Computed values

r2SCAN+U+rVV10 predicts that C₈H₁₄CoO₁₂ (P1̄, triclinic) has a hole mass mh at 11 degrees from [101̄] of 11 m₀ and a hole mass mh at 25 degrees from [101] of 20 m₀.
r2SCAN+U gives NdO₃V (P1̄, triclinic) a mh at 20° to [001] of 5.2 m₀, a hole mass mh at 21 degrees from [110] of 5.6 m₀ and a mh* along [11̄0] of 33 m₀.